First-principles data

At the LAK on r2SCAN geometries level, an In atom (bonded to 5 O; 2.52 Å from the defect) at an O vacancy holding one H (charge +1; as H on metal; the missing O was bonded to 1 In and 2 Zn; nearest metals Zn at 1.5 Å, Zn at 1.6 Å, In at 2.5 Å, Ga at 2.9 Å and Zn at 3.4 Å) in underdense amorphous InGaZnO₄ of density 5.53 g/cm³ (remark: such values missed their lab check, which had only other elements; a learned potential made the glass) shows a ¹¹⁵In C_Q of 149 MHz.
At the r2SCAN ΔSCF on r2SCAN+rVV10 geometries level, a C atom (in C7H20NSi, which has no bond to the surface; bonded to 3 H and Si; C-Si 1.87 Å) of reacted SiMe3(NEt2) (turned into C7H20NSi (with H from the slab, with no bond to the surface)) on 1 ML H(fcc)/Ru(0001) (adsorbed at a surface density of 0.99 × 10¹⁴ per cm²) (remark: not checked against measurements; other products may be lower) shows an initial-state part of the C 1s shift (relative to C bonded to 3 H and Si in gaseous SiMe3(NEt2), after adding the adsorbate-free surface's work function) of 3.03 eV.
According to optB88-vdW//r2SCAN+rVV10, the reaction O-H* + SiH3(NiPr2) → O-SiH2(NiPr2)* + H2 (SiH3(NiPr2) = (diisopropylamino)silane) on amorphous SiO2 with 4.1 OH per nm² (1.45 nm² cell) (remark: r2SCAN+rVV10 missed its lab check on barriers; one patch of a glass that a learned potential made; the slab has a lower form) has an energy of the transition state with respect to the separated reactants of 0.16 eV.
At the optB88-vdW//r2SCAN+rVV10 level, benzenethiol adsorbed on OH-terminated amorphous HfO₂ (6.7 OH nm⁻²) (in-plane cell area 1.19 nm²) (remark: not checked against measurements; one patch of a glass that a learned potential made) shows an adsorption energy for molecular (undissociated) adsorption, negative if favorable of -1.11 eV.
According to RPBE, a platinum-vacancy complex (Pt_Mo–V_Mo) in Mo (at the lowest point of the migration energy curve) (remark: a rival form or path lies close; the same calculation in PBEsol missed its lab check) has a lowest principal value of the force dipole tensor (positive when it dilates the crystal) of -11.9 eV, a P_2, elastic dipole tensor eigenvalue with P_1 ≤ P_2 ≤ P_3 (positive for expansion) of -9.2 eV and a highest principal component of the elastic dipole tensor, P_max (positive for expansion of the host) of -9.2 eV.
At the r2SCAN+rVV10 level, the etch step (*Ge)SiCl3 + *Ge-Cl → *Ge-*Ge + SiCl4(g) (SiCl4 leaving, with a neighbour's Cl; once the site has reacted with 2 Cl2; Ge in place of three of the site's Si neighbours) on Si(100)-(2×1), with one Cl on each dimer atom (1.18 nm² cell) (remark: includes the strain of a crowded layer) shows a r(Si-Cl) at the TS, bond formed of 2.28 Å, a Ge-Cl separation at the saddle point (bond broken in the reaction) of 2.37 Å, a Si-Ge separation at the saddle point (bond broken in the reaction) of 3.30 Å and a minimum possible magnitude of the TS imaginary frequency of 95 1/cm.
At the detailed balance with unit sticking on r2SCAN+rVV10//rev-vdW-DF2 level, CH₃I on the Al-terminated (110) surface of Al₃Ti (remark: the same calculation in rev-vdW-DF2 missed its lab check on binding energies) shows a log₁₀ of the desorption rate coefficient in s⁻¹ at 200 °C of 10.6, a log₁₀ of the desorption rate coefficient in s⁻¹ at 300 °C of 11.2 and a log₁₀ of the desorption rate coefficient in s⁻¹ at 400 °C of 11.7.